Calculated properties

Calculations on BaSiO3 [Amm2] with AM05 yield a ΔE_f of -2.68 eV per atom. In the lab, BaSiO3 (P212121) shows a formation enthalpy of -1623.6 kJ/mol (298 K).

Calculations on LaPd [Cmcm] with DFT (PBE) yield a ΔE_f of -0.82 eV per atom. In experiments on it, the formation enthalpy is -150 kJ/mol (298 K, high temperature calorimetry).

With PET-OMAD-S (machine-learned potential), we obtain for NbSeTe [P-6m2] (P-6m2-type order, 30% pairs of dissimilar atoms) (remark: doubtful: it includes the strain energy of another functional's geometry) an energy per atom referenced to the P-6m2-ordered phase with 35% unlike pairs of 2.916 meV atom⁻¹.

With DFT (PBE), we obtain for CoNiTe2 [R-3m] a DOS within ~0.2 eV of E_F of 0.879 states/eV per atom and a mean Fermi speed of 4.355 10⁵ m/s.

With DFT (PBE), we obtain for MgCaO2 [R-3m] (-2% (11-20) biaxial strain) an electron effective mass of 0.36 m_e.

Calculations on ZrNbSi2 [Pmmm] with r2SCAN+rVV10 yield a DOS within ~0.2 eV of E_F of 0.520 states/eV per atom and a mean Fermi speed of 5.596 10⁵ m/s.

Calculations on FeCoB [Cm] with DFT (PBEsol) yield a mean atomic volume of 8.5 Å3/atom.

Calculations on NbVC [P3m1] (+3% (11-20) biaxial strain) with r2SCAN meta-GGA yield a DOS within ~0.2 eV of E_F of 0.384 states/eV per atom.

Calculations on Ga5C3N [P6_3mc] with DFT (PBE) (remark: doubtful: it includes the strain energy of another functional's geometry) yield a ΔE_f of 0.35 eV per atom.

With DFT (PBEsol), we obtain for ordered GaTe0.75S0.25 [Cmmm] (remark: doubtful: it includes the strain energy of another functional's geometry) a ΔE_f of -0.25 eV per atom.

With WC, we obtain for Nb2O5 [Cm] an electron effective mass of 3.09 m_e. Experiment gives Nb2O5 (phase not stated) an electron mass of 3 m_e (density-of-states).

Calculations on LiZn3B [P6/mmm] (pressurized to 3 GPa) with DFT (PBEsol) (remark: doubtful) yield a DOS within ~0.2 eV of E_F of 0.241 states/eV per atom.